Compound  Space group  Functional  Remark  Formation energy per atom [eV per atom]
Bi2FGaO4  C2/m, monoclinic  DFT-LDA  doubtful: it includes the strain energy of another functional's geometry  -1.87
Ag2MgSc3  P4/mmm, tetragonal  TPSS  -  -0.18
Cd4Hg2S3Se2Te  C2, monoclinic  DFT (PBEsol)  doubtful: it relaxed to a cell whose proportions differ from the given one's by over 8%  -0.42
ordered Ge0.3Si0.7  R3m, rhombohedral  DFT-LDA  -  0.01